First-principles data

DFT (LDA) run on Ca2AlSi, (010)-oriented film, about 11 Å thick (on the ordered crystal's own axes), with Sr for the outermost Ca finished: work function Φ = 2.2 eV
DFT (PBEsol) run on Mg3Y3PtSi2 (P-62m), (10-10) surface, 6.2 Å film finished: work function Φ = 3.1 eV
hybrid DFT (HSE06) run on Ni2Si, (100)-oriented film, about 8 Å thick, with Co for the outermost Ni (remark: doubtful) finished: work function Φ = 4.7 eV
DFT (r2SCAN) run on Sc2Pt2Ga, (100)-oriented film, about 8 Å thick (on the ordered crystal's own axes), with Al for the outermost Ga finished: work function Φ = 4.2 eV
DFT (r2SCAN) run on InSbTe4 (010) (C2/m), 8.6 Å film finished: work function Φ = 5.0 eV
DFT (PBEsol) run on V2WSi6 (001) (C222), 19.1 Å film finished: work function Φ = 4.2 eV
DFT (r2SCAN) run on Hf3Al2, (100) film, about 11 Å thick finished: work function Φ = 3.8 eV
HSE03+SOC run on Ta2Mo2CN (P-3m1), (11-20) surface, 9.3 Å film finished: work function Φ = 3.8 eV
hybrid DFT (HSE06) run on VTe4 (100) (P4/mcc), 6.4 Å film finished: work function Φ = 4.9 eV
WC run on Ba3SrCa2 (P4/mmm), (110) surface, 9.9 Å film finished: work function Φ = 1.1 eV
DFT (PBEsol) run on Mg2ScCu (100) (I4/mmm), 8.9 Å film finished: work function Φ = 3.5 eV
r2SCAN+SOC run on MgAuZn2 (I4/mmm), (100) surface, 10.1 Å film (remark: doubtful) finished: work function Φ = 4.2 eV